First-principles data

According to scalar-relativistic r2SCAN, a neutral P atom interacting with a neutral Kr atom in vacuum (lowest-lying state found, classical elastic scattering, repulsive part of the interaction, vs. relative kinetic energy) (remark: not checked against measurements) has a momentum-transfer cross section (at 100 eV) of 3.95 Å², a momentum-transfer cross section (at 300 eV) of 2.24 Å², a momentum-transfer cross section (at 1000 eV) of 1.07 Å² and a momentum-transfer cross section (at 3000 eV) of 0.502 Å². According to HSE06-D3(BJ)//r2SCAN+rVV10, the reaction H* + H* → H2(g) (recombinative desorption) at the two atoms of one dimer (Si-H and Si-H) on otherwise clean Si(001)-2x1 strained in plane by −3.0% (2.22 nm² surface cell) (remark: r2SCAN+rVV10 missed its lab check on barriers) has an activation barrier of 2.41 eV and a reverse barrier (from the adsorbed products) of 0.54 eV. According to harmonic transition-state theory on optB88-vdW//rev-vdW-DF2, the reaction BC* → B* + C* on Si-terminated IrSi(011) (axes b < a < c) (remark: the same calculation in rev-vdW-DF2 missed its lab check on barriers) has a log10 of the backward rate constant in s⁻¹ (300 °C, per site at unit coverages) of 7.8. According to r2SCAN ΔSCF on r2SCAN+rVV10 geometries, a Pt atom (in C9H15Pt; bonded to 8 C) of the adsorbed product of the step Pt(MeCp)Me3 → C9H15Pt* + H* (Pt(MeCp)Me3 dissociates at a C-H bond of the ring's methyl) on (111) surface of iridium with 25% of its fcc hollows occupied by oxygen in a 2×2 superstructure (adsorbed at a surface density of 0.98 × 10¹⁴ per cm²) (remark: not checked against measurements; the product may have lower forms; less sure for a transition metal in a compound) has a core-level Pt 4f7/2 binding-energy shift (relative to Pt bonded to 8 C in gaseous Pt(MeCp)Me3, after adding the adsorbate-free surface's work function) of 0.10 eV, an initial-state part of the Pt 4f7/2 shift (relative to Pt bonded to 8 C in gaseous Pt(MeCp)Me3, after adding the adsorbate-free surface's work function) of 2.09 eV and a final-state (screening) part of the Pt 4f7/2 shift (relative to Pt bonded to 8 C in gaseous Pt(MeCp)Me3, after adding the adsorbate-free surface's work function) of -1.99 eV. At the DFT-r2SCAN level, a single water molecule incorporated molecularly or as two hydroxyl groups in amorphous indium gallium zinc oxide (In:Ga:Zn = 4:1:1) (at a site beside a void where it rests at charge 0 as two hydroxyls, with O bonded to In at 2.29 Å, In at 2.30 Å, In at 2.36 Å, and O bonded to In at 2.16 Å, In at 2.26 Å, In at 2.29 Å, Fermi level at the conduction band minimum, against water vapour) (remark: a learned potential made the glass; not checked against measurements, and a related check on crystals missed; without dispersion; one site in one model; includes a lasting rearrangement of the glass) shows a formation energy (charge 0) of -1.30 eV. According to B3LYP-D4/C-PCM, the Si(GeH$_3$)$_2$(OH)-SiH$_3$/F⁻ etch reaction (SiGe cluster model, Si-Si bond breaking, aqueous) (3 additional explicit water molecules, 1 M etchant, associative mechanism) (remark: this method missed its lab check) has a Gibbs energy rise at 25 °C (between the two points that set ωB97M-V's barrier) of 89.7 kJ/mol. According to r2SCAN+rVV10//rev-vdW-DF2, the surface reaction CH$_3$CH$_2$CH$_2$_ads → CH$_3$CH$_2$CH_ads + H_ads on single-crystal Ru(10$\bar{1}$1) (remark: the same calculation in rev-vdW-DF2 missed its lab check) has an activation barrier from the adsorbed reactant of 0.45 eV. According to DFT-r2SCAN, the N-for-O substitution in amorphous Ga-Zn oxide with 1 Ga to every 2 Zn (charge state -1, nitride ion, bond lengths N–Ga 1.88 Å and N–Zn 1.93, 1.95 and 1.96 Å) (remark: a learned potential made the glass) has a highest harmonic wavenumber of the defect's atoms, with the host held of 672 cm-1 and a Bader charge of that N of -1.52 e. At the RPBE level, Ta at the Rh(111)/α-quartz SiO$_2$(0001) coincidence interface with O-terminated SiO$_2$ (Γ = 1/0.81 atoms/nm², 13:4 interface supercell, twisted by 13.9°, SiO$_2$ lattice strained -1.5% and -1.5%) (remark: the same calculation in r2SCAN missed its lab check; an idealized interface, with no sites tried inside the SiO2; the fracture surfaces are metastable; the bare oxygen-rich face may have a lower form) shows a Rice-Wang change in the work of separation per solute atom (negative if embrittling) (solute on the Rh fracture surface) of 1.68 eV. According to ωB97X-D3(BJ), gaseous Ru(allyl)Br(CO)2 (name: (allyl)bromodicarbonylruthenium) has a shortest Ru-C distance (center to ligand) of 1.803 Å, a longest Ru-C distance (center to ligand) of 2.199 Å, a Ru-Br distance of 2.460 Å, a smallest Br-Ru-C angle of 93 degrees, a largest Br-Ru-C angle of 103 degrees and a Br-Ru-allyl angle of 126 degrees. At the transition-state theory on rev-vdW-DF2//r2SCAN+rVV10 level, Mo(C6H6)2 adsorbed on a full inhibitor layer of aniline (bound by aniline + OH* → C6H6N* + H2O; 4.5 per nm²) on a-Al$_2$O$_3$ slab with 7.2 surface OH per nm² (1.11 nm² surface unit cell, gas-phase pressure of 10 Pa) (remark: not checked against measurements; a structure isn't fully relaxed; one patch of a glass that a learned potential made; the slab has a lower form; with estimated vibrations) shows a log10 of the equilibrium fractional coverage by the intact molecule, ignoring reactions (250 °C) of -8.6. At the binary-encounter-Bethe (BEB) theory on Hartree-Fock orbitals with an ωB97M-V threshold level, gaseous SiF3(NEtMe) (name: (ethylmethylamino)trifluorosilane) (remark: not checked against measurements) shows an electron-impact ionization rate coefficient (Maxwellian electrons, kT = 2 eV) of 1.8e-16 m³/s, an electron-impact ionization rate coefficient (Maxwellian electrons, kT = 3 eV) of 1.5e-15 m³/s, an electron-impact ionization rate coefficient (Maxwellian electrons, kT = 5 eV) of 1.2e-14 m³/s and an electron-impact ionization rate coefficient (Maxwellian electrons, kT = 10 eV) of 7.4e-14 m³/s. At the ωB97M-V//PBE0-D3(BJ) level, the gas-phase reaction PdMe2(tmeda) → PdMe2 + tmeda (tmeda: tetramethylethylenediamine) (remark: not checked against measurements) shows a bond dissociation enthalpy at 298 K of 177.0 kJ/mol, a Gibbs energy of reaction at 298 K and 1 bar of 115 kJ/mol, a Gibbs energy of reaction at 500 K and 1 bar of 75 kJ/mol and a Gibbs energy of reaction at 700 K and 1 bar of 36 kJ/mol. According to rev-vdW-DF2//r2SCAN+rVV10, the reaction O-[C3H9Si]* + Ru(EtCp)2 → O-Ru(EtCp)* + [C3H9Si]EtCp (Ru(EtCp)2 = bis(ethylcyclopentadienyl)ruthenium) at a full inhibitor layer of (dimethylamino)trimethylsilane (bound by SiMe3(NMe2) + H* → SiC3H9* + C2H7N; 2.8 per nm²) on native copper oxide modeled as Cu$_2$O(100) with 5.6 bridging OH nm⁻² (1.43 nm² supercell) (remark: not checked against measurements; from a constrained structure, not a true saddle) has a transition-state energy (relative to the separated reactants) of 5.14 eV and an activation barrier (from the adsorbed state) of 5.77 eV. According to PBE0-D3(BJ)//ωB97X-D3(BJ), the gas-phase dissociative ionization e⁻ + Zn(allyl)2 → Zn(allyl) + allyl⁺ + 2 e⁻ (remark: not checked against measurements) has a thermochemical threshold energy at 0 K of 10.38 eV. According to HSE06 on r2SCAN geometries, an O atom (bonded to 3 In; to 4 In without the defect; 3.56 Å from the defect) at an O vacancy (charge 0; the missing O was bonded to 4 In; nearest metals In at 2.2 Å, In at 2.2 Å, In at 2.4 Å, In at 2.4 Å and In at 3.1 Å) in non-crystalline In–Ga–Zn oxide with [In]:[Ga]:[Zn] = 4:2:3 (remark: such values missed their lab check; a learned potential made the glass; the sign means little, as η is near 1) has a quadrupole coupling C_Q of ¹⁷O of -4.98 MHz. At the RPBE on rescaled r2SCAN geometries level, an additional O atom in a-Al$_{60}$Ti$_{40}$ (in one cell, at the highest saddle of the easiest endless path, with nearby atoms Al 1.83, Al 1.86, Ti 1.96, Ti 2.47 Å away, without zero-point energy) (remark: not checked against measurements; for H in metallic glasses such barriers are mostly above the measured ones; a learned potential made the glass) shows an activation energy of permeation (per atom, from triplet O2 gas) of -2.66 eV and an activation energy of diffusion of 1.47 eV. According to optB86b-vdW on r2SCAN geometries, Cu diffusing by the vacancy mechanism in C1 Ta1 in #225 (at a C lattice site with a paired C vacancy, rich limits bounded by the pure elements or by spontaneously forming vacancies, no competing compounds included) (remark: the same calculation in r2SCAN missed its lab check; diffusion in real samples may be far faster) has an activation energy of diffusion with equilibrium vacancies (Ta-rich) of 2.79 eV and an activation energy of diffusion with equilibrium vacancies (C-rich) of 3.39 eV. According to RPBE, a Si dangling bond (backed by three Si, a model of the Pb1 centre) near the interface of Si(001)/SiO$_2$ interface (0.6 Å into the Si from interface 2, total charge 0, reaction: Si-H + H′2 → Si-H′ + HH′) (remark: one path at one site in one model; the same calculation in HSE06 missed its lab check) has a forward barrier of 2.38 eV, a reverse barrier of 2.59 eV and a reaction energy (final less initial state) of -0.21 eV. At the r2SCAN+rVV10 level, a parallel bilayer of SnSe2 on GaSe with its upper layer shifted 5/6 of the cell's long diagonal from AbbA AbC stacking (sites lettered from the bottom, anions in capitals, strained to a common lattice, AbbA BcA is at 1/3) (remark: not checked against measurements) shows an energy relative to AbbA BcA stacking of 46.63 meV per unit cell, an interlayer spacing between the facing atomic planes of 3.628 Å and an electrostatic potential step (vacuum above minus below) of -36.1 mV. At the PBEsol with spin–orbit coupling + Landauer transport level, O at the Σ7(321)[$\bar{1}$11] symmetric tilt GB in bcc W (at interstitial sites, 2.66 atoms nm⁻² of solute) (remark: the same calculation in r2SCAN missed its lab check on pure metals' clean boundaries; may not be converged) shows a specific resistance added to the clean boundary's of 0.45 fΩ m², a specific resistance of 1.74 fΩ m², a mean electron reflection probability of 57.4 % and a Landauer conductance per area of 0.3303 ×10¹⁵ S/m². At the ωB97X-D3(BJ) level, gaseous nBu⁺ (singlet, rearranged, cation of: butyl radical) shows a zero-point energy of 3.197 eV. According to PBEsol on r2SCAN+rVV10 geometries, the 5-cation-layer CeO$_2$(111) slab (fluorite, Fm-3m) in vacuum (51 Å² surface cell, 5 H$_2$O added to each of the top and bottom faces) (remark: not checked against measurements; some molecules are loosely bound and turn easily; sensitive to the arrangement of H) has a magnitude of the difference between its faces' vacuum levels of 0.00 eV. At the HSE06 on r2SCAN+rVV10 geometries level, the antipolar Pbca phase of HfO$_2$ with 3.12% Sn substitution on the cation sublattice (0 GPa, Hf$_{31}$SnO$_{64}$ quasirandom supercell, single configuration) (remark: not checked against measurements) shows a highest filled level relative to the polar Pca21 phase's (aligned at the anions) of -0.12 eV and a lowest empty level relative to the polar Pca21 phase's (aligned at the anions) of -0.01 eV. According to LAK on r2SCAN geometries, an O atom (bonded to 2 In, 1 Ga and 1 Zn; 3.90 Å from the defect) at an O vacancy (charge +2; the missing O was bonded to 2 In and 1 Ga; nearest metals Ga at 2.4 Å, In at 2.6 Å, Ga at 3.2 Å, In at 3.3 Å and Zn at 3.4 Å) in non-crystalline In–Ga–Zn oxide with [In]:[Ga]:[Zn] = 3:1:2 (remark: such values missed their lab check; a learned potential made the glass) has a quadrupole coupling C_Q of ¹⁷O of 3.07 MHz. According to r2SCAN + Boltzmann transport with a constant mean free path, Bi2 Ga1 La1 in #191 (structure optimized with r2SCAN) (remark: this method missed its lab check; without dispersion, so weakly bound layers or chains may lie too far apart; the bands' parts of the mean Hall coefficient nearly cancel, so unequal scattering could change even its sign; so anisotropic that a polycrystal's value can lie far from the mean) has an apparent carrier density from the size of the mean Hall coefficient at 295 K of 0.628 ×10²² cm⁻³ and a Hall mobility at 295 K per nm of mean free path of 3.06 cm²/(V s). According to r2SCAN with semicore states, a Ga atom (bonded to 4 O at 1.82 to 1.87 Å) in amorphous In-Ga-Zn oxide (In:Ga:Zn = 3:1:1) (defect-free, quenched sample 3) (remark: such values missed their lab check; a learned potential made the glass) has a quadrupole coupling C_Q of ⁷¹Ga of -12.9 MHz. According to RPBE on r2SCAN geometries, Si diffusing by the vacancy mechanism in N1 Ta1 in #187 (occupying the Ta lattice site, associated with a missing Ta atom) (remark: not checked against measurements; a structure wasn't relaxed in its final electronic state) has a solute-vacancy binding energy (positive if they attract) of 0.95 eV. At the r2SCAN+rVV10 level, one Sb atom on free-standing monolayer 1H-MoTe2 with one Te vacancy in the upper face (remark: not checked against measurements) shows a barrier to pass through the sheet from where it lands (from above) of 5.56 eV and a barrier to pass through the sheet from where it lands (from below) of 1.90 eV. According to CCSD(T)//ωB97X-D3(BJ), the gas-phase dissociative electron attachment e⁻ + CrS3 → CrS2⁻ + S (remark: not checked against measurements; some of this molecule's thresholds have a large triples correction) has a thermochemical threshold energy at 0 K of 0.00 eV. According to DFT-r2SCAN, a single water molecule incorporated molecularly or as two hydroxyl groups in amorphous indium gallium zinc oxide (In:Ga:Zn = 10:1:1) (at a site beside a void where it rests at charge 0 as two hydroxyls, with O bonded to In at 2.12 Å, In at 2.29 Å, In at 2.30 Å, and O bonded to In at 2.09 Å, In at 2.14 Å) (remark: a learned potential made the glass; not checked against measurements, and a related check on crystals missed; one site in one model) has an energy as two hydroxyls less that as the whole molecule of -0.34 eV. At the optB86b-vdW on r2SCAN geometries level, Li impurity in Al1 Ru1 in #221 (chemical-potential range limited by precipitation of the pure elements or by vacancies forming spontaneously, without other compounds as competing phases) (remark: the same calculation in r2SCAN missed its lab check; this route is in doubt) shows an equilibrium activation energy of diffusion by Ru vacancies, from its most stable site (Ru-rich) of 3.70 eV, an equilibrium activation energy of diffusion by Al vacancies, from its most stable site (Ru-rich) of 5.93 eV, an equilibrium activation energy of diffusion by Ru vacancies, from its most stable site (Al-rich) of 2.45 eV and an equilibrium activation energy of diffusion by Al vacancies, from its most stable site (Al-rich) of 9.70 eV.